First-principles data

r²SCAN gives ordered MgGeAs1.5P0.5 (space group #5) (at 300 kelvin) a lattice thermal conductivity along the a axis of 15 W/m-K, a κL,b of 14 W/m-K and a c-axis phonon thermal conductivity kph of 14 W/m-K.
r²SCAN gives AlCo2Ta2Sb (space group #122) (at 600 kelvin) a frequency at 50% cumulative lattice thermal conductivity for 100 nm grains of 81 cm^-1 and a frequency at 90% cumulative lattice thermal conductivity for 100 nm grains of 168 cm^-1.
HSE06 + spin-orbit coupling gives electron transport in BeGeAsP (space group #9) a (S²σ/τ)_max at room temperature subject to abs(S) ≥ 100 μV/K of 5.3 ×10¹⁰ W/(m K² s) and a (S²σ/τ)_max at T = 600 K subject to abs(S) ≥ 100 μV/K of 22 ×10¹⁰ W/(m K² s).
r2SCAN+U gives Fe4BaO7 (space group #176) a √⟨u_c²⟩ of Ba at 298 K of 0.082 Å, a root-mean-square displacement of barium perpendicular to the c axis at 298 K of 0.097 Å, a √⟨u_c²⟩ of Fe at 298 K of 0.070 Å, a root-mean-square displacement of iron perpendicular to the c axis at 298 K of 0.068 Å, a √⟨u_c²⟩ of O at 298 K of 0.087 Å and a root-mean-square displacement of oxygen perpendicular to the c axis at 298 K of 0.086 Å.
GGA-PBEsol predicts that Pt2Fe (space group #139) has an a-axis resistivity at room temperature of 3.9 μΩ cm and a resistivity ρc at room temperature of 5.3 μΩ cm.
r²SCAN predicts that Ga3IrEu2 (space group #194) has a phonon cutoff frequency of 217 cm^-1, an arithmetic mean of the phonon frequencies of 120 cm^-1, a Debye temperature θD from the average phonon frequency of 229 K, a max. phononic bandgap width of 7 cm^-1, a zero-point energy (ZPE) of 22.2 meV/atom and a heat capacity per unit mass at constant volume and 298 K of 0.206 J/(g K).
r²SCAN predicts that NH4NaPO3F·H2O (space group #7) has a Kurtz–Perry effective second-harmonic generation coefficient dKP of 0.36 pm/V, a maximum SHG coefficient d for parallel pump and harmonic polarizations of 0.65 pm/V and a Miller coefficient of 0.217 pm/V.
HSE predicts that C4H10Hg2O6P2 (space group #14) has a high-frequency dielectric constant of 3.03, a real part of the refractive index of 1.74, a Δn of 0.159, a normal-incidence reflectance below the band gap of 0.073 and an electronic polarizability of 23.7 Å³ per formula unit.
r2SCAN + spin-orbit coupling predicts that electron transport in Al2MgTe4 (space group #82) has a maximum PF/τ at room temperature of 13 ×10¹⁰ W/(m K² s), a maximum PF/τ at 600 K of 45 ×10¹⁰ W/(m K² s) and a maximum PF/τ at 900 K of 81 ×10¹⁰ W/(m K² s).
HSE06 + spin-orbit coupling gives electron transport in 2H-CuYO2 a Seebeck coefficient S at T = 600 K and doping concentration 1e+18 cm⁻³ of -660 μV/K, a Seebeck coefficient S at T = 600 K and doping concentration 1e+19 cm⁻³ of -462 μV/K, a Seebeck coefficient S at T = 600 K and doping concentration 1e+20 cm⁻³ of -268 μV/K and a Seebeck coefficient S at T = 600 K and doping concentration 1e+21 cm⁻³ of -107 μV/K.
r2SCAN + spin-orbit coupling predicts that hole transport in wurtzite zinc oxide (space group #186) (remark: The undoped crystal's own electrons and holes change the coefficient by 10 μV/K or more up to 10¹⁸ per cm³ at 900 K, and the second set's often at heavier doping and lower temperature too. Those values hang on the gap, and on giving electrons and holes the same relaxation time. r2SCAN usually makes a gap too narrow. HSE06 gives these bands a gap of 2.52 eV) has a maximum PF/τ at room temperature of 13 ×10¹⁰ W/(m K² s), a maximum PF/τ at 600 K of 37 ×10¹⁰ W/(m K² s) and a maximum PF/τ at 900 K of 60 ×10¹⁰ W/(m K² s).
r²SCAN predicts that TiMnLa2S6 (space group #14) (at 300 kelvin) has a lattice thermal conductivity along the a axis of 1.2 W/m-K, a κL,b of 1.3 W/m-K and a c-axis phonon thermal conductivity kph of 1.4 W/m-K.
r²SCAN predicts that YMn2Ge2 (space group I4/mmm) has a total magnetic moment per atom of 0.00 Bohr magnetons per atom.
r²SCAN predicts that Cu2Mg2Ca3P4 (space group #164) (remark: without LO-TO splitting) has a maximum zone-center phonon frequency (no LO-TO splitting) of 364 cm^-1.
HSE predicts that S 2p3/2 core-level photoemission in 1T-titanium disulfide (space group #164) has an EB measured from E_VBM of 160.45 eV.
r²SCAN gives BaCaAl4O8 (space group Imm2) a first moment of the normalized barium partial phonon density of states of 93 cm^-1, a first moment of the normalized calcium partial phonon density of states of 202 cm^-1, a first moment of the normalized aluminum partial phonon density of states of 490 cm^-1 and a first moment of the normalized oxygen partial phonon density of states of 471 cm^-1.